{"compound": "Sr4SSe3", "space_group": "P4/mmm", "method": "PBEsol", "ΔHf [eV per atom]": -2.09}
{"compound": "YNi2Al", "space_group": "P4/mmm", "method": "mBEEF", "ΔHf [eV per atom]": -0.46}
{"compound": "ordered Sn₀.₅Ge₀.₅As", "space_group": "Cm", "method": "MS1", "remark": "doubtful: it includes the strain energy of another functional's geometry", "ΔHf [eV per atom]": -0.03}
{"compound": "strontium magnesium sulfide SrMg₃S₄", "space_group": "P4/mmm", "method": "HSE06", "ΔHf [eV per atom]": -1.62}
{"compound": "Cu2HgPbSSe3", "space_group": "Cm", "method": "PBEsol", "ΔHf [eV per atom]": -0.20}
{"compound": "intermetallic Sc₂ZrZn", "space_group": "P4mm", "method": "MACE-MPA-0 (machine-learned potential)", "ΔHf [eV per atom]": -0.14}
{"compound": "In6GaP7", "space_group": "R3m", "method": "PBEsol", "ΔHf [eV per atom]": -0.22}
{"compound": "Na3LuBrCl5", "space_group": "P1", "method": "PET-MAD-S 1.6 (machine-learned potential)", "ΔHf [eV per atom]": -2.25}
{"compound": "Ga₂GeSe", "space_group": "I4̄2d", "method": "r2SCAN", "ΔHf [eV per atom]": -0.35}
{"compound": "FeCo4Ni", "space_group": "P3m1", "method": "HSE06", "ΔHf [eV per atom]": -0.03}
{"compound": "YSeF", "space_group": "Pnma", "method": "PBEsol", "ΔHf [eV per atom]": -2.89}
{"compound": "BaZrSiO₅", "space_group": "C2/c", "method": "HSE06", "ΔHf [eV per atom]": -3.25}